Formula  Symmetry  Case  Method  Remark  Surface energy per unit area [J m⁻²]
trigonal ZnPt2Ge2  No. 164  (10-10) slab, 11.2 Å thick  LDA  doubtful: it includes the strain energy of another functional's geometry  1.56